Task: estimate the r²SCAN (our DFT code, free layers: 3, k points: 12, layers: 6, spin orbit: False) result for oxygen on two atomic layers of platinum supported on the (111) face of aluminum.
Answer: O adsorption energy at 1/4 ML -1.28 eV, change in work function at 1/4 ML -0.15 eV and upright O vibration at 1/4 ML 445 cm⁻¹

Task: estimate the r²SCAN (VASP) result for O on Hf(0001).
Answer: O adsorption energy at 1/4 ML -6.52 eV, O adsorption energy from 1/4 to 1/2 ML -6.38 eV, O adsorption energy from 1/2 to 1 ML -5.78 eV, change in work function at 1/4 ML -0.18 eV and upright O vibration at 1/4 ML 444 cm⁻¹

Task: estimate the PET-MAD (a learned potential) result for oxygen on +6%-strained Rh_ML/Pd/Ir(111).
Answer: O adsorption energy at 1/4 ML -3.73 eV, O adsorption energy from 1/4 to 1/2 ML -3.03 eV, O adsorption energy from 1/2 to 1 ML -2.26 eV and upright O vibration at 1/4 ML 412 cm⁻¹

Q: What does PET-MAD (a learned potential) give for O/Al(111) at +2% strain?
A: The O adsorption energy at 1/4 ML is -5.42 eV, the O adsorption energy from 1/4 to 1/2 ML is -5.78 eV, the O adsorption energy from 1/2 to 1 ML is -6.21 eV and the upright O vibration at 1/4 ML is 376 cm⁻¹.

Q: What does PET-MAD (a learned potential) give for O/Pd(111) at +7.5% strain?
A: The O adsorption energy at 1/4 ML is -2.53 eV, the O adsorption energy from 1/4 to 1/2 ML is -2.05 eV, the O adsorption energy from 1/2 to 1 ML is -0.957 eV and the upright O vibration at 1/4 ML is 367 cm⁻¹.

Task: estimate the HSE06 (our DFT code, free layers: 2, k points: 12, layers: 4, vacuum ang: 18) result for O/Au(111) at +2% strain.
Answer: O adsorption energy at 1/4 ML 0.243 eV and change in work function at 1/4 ML 0.77 eV

Q: What does BEEF-vdW (VASP) give for oxygen on Ni(111) at +2% strain?
A: The O adsorption energy at 1/4 ML is -2.25 eV, the O adsorption energy from 1/4 to 1/2 ML is -1.34 eV, the change in work function at 1/4 ML is 0.78 eV and the upright O vibration at 1/4 ML is 463 cm⁻¹.

Task: estimate the r²SCAN (our DFT code, four layers) result for O/Pt(111) at -0.5% strain.
Answer: O adsorption energy at 1/4 ML -1.17 eV, O adsorption energy from 1/4 to 1/2 ML -0.601 eV, O adsorption energy from 1/2 to 1 ML 0.628 eV, change in work function at 1/4 ML 0.077 eV and upright O vibration at 1/4 ML 477 cm⁻¹

Task: estimate the PET-MAD (a learned potential) result for O/Pt/Ir/Pt(111) at +0.5% strain.
Answer: O adsorption energy at 1/4 ML -2.13 eV, O adsorption energy from 1/4 to 1/2 ML -1.52 eV, O adsorption energy from 1/2 to 1 ML -0.475 eV and upright O vibration at 1/4 ML 452 cm⁻¹

Q: What does r²SCAN (our DFT code, four layers) give for oxygen on a monolayer of Re on Rh on Re(0001)?
A: The O adsorption energy at 1/4 ML is -3.84 eV, the O adsorption energy from 1/4 to 1/2 ML is -3.63 eV, the O adsorption energy from 1/2 to 1 ML is -3.36 eV and the change in work function at 1/4 ML is -0.17 eV.

Task: estimate the PET-MAD (a learned potential) result for atomic oxygen on the Re monolayer supported on Os(0001) at a strain of +2%.
Answer: O adsorption energy at 1/4 ML -4.61 eV, O adsorption energy from 1/4 to 1/2 ML -4.61 eV, O adsorption energy from 1/2 to 1 ML -3.88 eV and upright O vibration at 1/4 ML 517 cm⁻¹

Q: What does BEEF-vdW (VASP, free layers: 2, k points: 12, layers: 4) give for oxygen on +2%-strained Ni_ML/Zn/Co(0001)?
A: The O adsorption energy at 1/4 ML is -2.20 eV, the O adsorption energy from 1/4 to 1/2 ML is -1.34 eV, the O adsorption energy from 1/2 to 1 ML is 0.213 eV, the change in work function at 1/4 ML is 0.75 eV and the upright O vibration at 1/4 ML is 469 cm⁻¹.

Task: estimate the r²SCAN (our DFT code) result for O/Ir(111) at -2% strain.
Answer: O adsorption energy at 1/4 ML -1.62 eV and change in work function at 1/4 ML 0.51 eV

Q: What does BEEF-vdW (Quantum ESPRESSO) give for O/Re(0001) at +1.5% strain?
A: The O adsorption energy at 1/4 ML is -3.67 eV, the O adsorption energy from 1/4 to 1/2 ML is -3.61 eV, the change in work function at 1/4 ML is 0.16 eV and the upright O vibration at 1/4 ML is 503 cm⁻¹.

Task: estimate the PET-MAD (a learned potential) result for adsorbed oxygen on a single-layer Zn skin on Al(111).
Answer: O adsorption energy at 1/4 ML -3.52 eV, O adsorption energy from 1/4 to 1/2 ML -3.17 eV, O adsorption energy from 1/2 to 1 ML -1.30 eV and upright O vibration at 1/4 ML 286 cm⁻¹

Task: estimate the PET-MAD (a learned potential) result for oxygen adsorbed on Mg(0001) with a subsurface Au layer.
Answer: O adsorption energy at 1/4 ML -5.48 eV, O adsorption energy from 1/4 to 1/2 ML -5.66 eV, O adsorption energy from 1/2 to 1 ML -5.54 eV and upright O vibration at 1/4 ML 289 cm⁻¹

Q: What does HSE06 (VASP) give for adsorbed oxygen on a single-layer Pt skin on Pd(111)?
A: The O adsorption energy at 1/4 ML is -0.998 eV, the O adsorption energy from 1/4 to 1/2 ML is -0.411 eV, the O adsorption energy from 1/2 to 1 ML is 0.845 eV and the change in work function at 1/4 ML is 0.18 eV.

Q: What does PET-MAD (a learned potential) give for atomic oxygen on the Na monolayer supported on Pb(111) at a strain of +4%?
A: The O adsorption energy at 1/4 ML is -3.88 eV, the O adsorption energy from 1/4 to 1/2 ML is -2.76 eV, the O adsorption energy from 1/2 to 1 ML is -4.05 eV and the upright O vibration at 1/4 ML is 302 cm⁻¹.

Task: estimate the PET-MAD (a learned potential) result for O/Be(0001) at +6.5% strain.
Answer: O adsorption energy at 1/4 ML -5.09 eV, O adsorption energy from 1/4 to 1/2 ML -5.52 eV, O adsorption energy from 1/2 to 1 ML -5.89 eV and upright O vibration at 1/4 ML 272 cm⁻¹

Task: estimate the the mean of r²SCAN and BEEF-vdW result for oxygen on a monolayer of Re on Ru(0001).
Answer: O adsorption energy at 1/4 ML -3.36 eV, O adsorption energy from 1/4 to 1/2 ML -3.24 eV, O adsorption energy from 1/2 to 1 ML -2.93 eV, change in work function at 1/4 ML -0.01 eV and energy of swapping the top two layers under oxygen 0.084 eV/atom

Task: estimate the the mean of r²SCAN and BEEF-vdW result for atomic oxygen on the Re monolayer supported on Pt(111) at a strain of +3%.
Answer: O adsorption energy at 1/4 ML -3.83 eV, O adsorption energy from 1/4 to 1/2 ML -3.56 eV, O adsorption energy from 1/2 to 1 ML -3.13 eV, change in work function at 1/4 ML -0.19 eV, upright O vibration at 1/4 ML 457 cm⁻¹ and energy of swapping the top two layers under oxygen 0.50 eV/atom

Task: estimate the PET-MAD (a learned potential) result for adsorbed oxygen on a single-layer Pt skin on Os(0001).
Answer: O adsorption energy at 1/4 ML -1.77 eV, O adsorption energy from 1/4 to 1/2 ML -0.959 eV, O adsorption energy from 1/2 to 1 ML 0.0905 eV and upright O vibration at 1/4 ML 420 cm⁻¹

Task: estimate the PET-MAD (a learned potential) result for atomic oxygen on the Al monolayer supported on Ti(0001) at a strain of -0.5%.
Answer: O adsorption energy at 1/4 ML -5.40 eV, O adsorption energy from 1/4 to 1/2 ML -5.62 eV, O adsorption energy from 1/2 to 1 ML -6.32 eV and upright O vibration at 1/4 ML 330 cm⁻¹

Q: What does the mean of r²SCAN and BEEF-vdW give for O/Ag(111) at +0.7% strain?
A: The O adsorption energy at 1/4 ML is -0.385 eV, the upright O vibration at 1/4 ML is 357 cm⁻¹ and the energy of swapping the top two layers under oxygen is 0.00 eV/atom.